DFT results

- rhombohedral Cu₃Al₄ in R3̄m, substitutional Sn on the Al site (next to 6 Al and 6 Cu), 25% Sn substitution: optPBE-vdW density of states N(E) averaged over approximately EF ± 0.4 eV 0.322 states/eV per atom
- ZnWN2 in P63mc: SG4 density of states N(E) averaged over approximately EF ± 0.4 eV 0.055 states/eV per atom
- rhombohedral TaVMoC₂ in R3m: r2SCAN+SOC density of states N(E) averaged over approximately EF ± 0.4 eV 0.577 states/eV per atom
- orthorhombic CuInCrS₄ in Imma: TM density of states N(E) averaged over approximately EF ± 0.4 eV 0.567 states/eV per atom, spin polarization P close to the Fermi level 44.06 %, maximum local spin moment 2.773 Bohr magnetons
- Hf2ZrN in Pnna: r2SCAN+SOC density of states N(E) averaged over approximately EF ± 0.4 eV 0.572 states/eV per atom
- monoclinic Zr₄CoNi₃Si₄ in Pm: MS-PBEl density of states N(E) averaged over approximately EF ± 0.4 eV 0.567 states/eV per atom
- tetragonal Y₂Mn₃FeSi₄ in P4̄m2, substitutional Ni on the Fe site, sublattice concentration 1/4: PBEsol density of states N(E) averaged over approximately EF ± 0.4 eV 0.629 states/eV per atom, spin polarization P close to the Fermi level -18.78 %, net spin magnetisation per cell 23.97 Bohr magnetons, maximum local spin moment 2.029 Bohr magnetons
- monoclinic MgZnGa in C2/m, neutral Ar interstitial defect, simulation box of 24 atoms: r2SCAN+SOC density of states N(E) averaged over approximately EF ± 0.4 eV 0.290 states/eV per atom
- trigonal Ta₂Nb₄C₃N₃ in P3̄m1: r²SCAN density of states N(E) averaged over approximately EF ± 0.4 eV 0.302 states/eV per atom
- hexagonal YRh₆Si₄ in P6̄m2: r2SCAN-L density of states N(E) averaged over approximately EF ± 0.4 eV 0.377 states/eV per atom
- Y6AuAg5 in P2/m, Hg substituting for Au, 1 in 4: SOGGA density of states N(E) averaged over approximately EF ± 0.4 eV 0.792 states/eV per atom
- orthorhombic MnCr₂WO₈ in Cmmm: PBEsol density of states N(E) averaged over approximately EF ± 0.4 eV 0.443 states/eV per atom, spin polarization P close to the Fermi level 44.94 %, maximum local spin moment 2.975 Bohr magnetons